DFT results

rev-vdW-DF2 gives Ca on W's site in free-standing monolayer 2H-WSe2 (remark: a lower bound, as the guest's own compounds aren't counted; not checked against measurements) a formation energy when neutral (W-rich, with Ca from fcc Ca) of 1.55 eV and a formation energy when neutral (Se-rich, with Ca from fcc Ca) of 0.07 eV. DFT-HSE06 gives a pair made of calcium replacing gallium and a gallium-site vacancy in monoclinic Ga2O3 (charge -1, spin 1/2, on the Ga site with 4 O at a mean 1.84 Å and the Ga site with 6 O at a mean 2.00 Å, about C1 symmetry, nucleus: Ca with 7 O at 2.16 to 2.83 Å, part of the defect, 2.37 Å from the atom with the most spin) (remark: the isotropic part lacks core polarization) a principal ⁴³Ca hyperfine value (smallest in size) of 1.01 MHz, a principal ⁴³Ca hyperfine value (middle in size) of 1.44 MHz and a principal ⁴³Ca hyperfine value (largest in size) of 1.59 MHz. r2SCAN+rVV10 gives the reaction Hf-O + H2S → Hf-SH + H-O of one molecule with one Hf-O bond in amorphous phase of HfO2 (one typical site: 2.28 Å bond, attacked Hf with 8 O neighbors, leaving O with 4 Hf neighbors, angles to the bond 90°, 97° and 100°) (remark: a learned potential made the glass; other bonds change too; the molecule falls apart with no barrier; includes a lasting rearrangement of the glass) a zero-point correction to the reaction energy (from the free gas and the empty glass) of 0.18 eV. r2SCAN ΔSCF on r2SCAN+rVV10 geometries gives a Ru atom (bonded to 6 C, and to 4 Ir of the surface) of intact adsorbed RuCp2 on pristine iridium (111) substrate (surface coverage 0.98 nm⁻²) (remark: its lab check passed, but had no case like this; partly dissociated, with a bond stretched by over 18%; its calibration, in a metal, may not carry over; at best metastable, as a reacted form is lower; less sure for a transition metal in a compound) a core-level Ru 3d5/2 binding energy (from the Fermi level, calibrated to one measured line) of 279.94 eV.